At the SCAN level, Au1 K1 S1 Se1 (I4/m, No. 87) (remark: doubtful: it includes the strain energy of another functional's geometry) shows an E_mix (ref. KAuSe2 and KAuS2, both P4/mbm) of 4.492 meV atom⁻¹.